Computed values

formula & space group & theory & computed band gap [eV] \\
\hline
Rb4Al2S5 & Pna21 & r2SCAN+rVV10 & 3.72 \\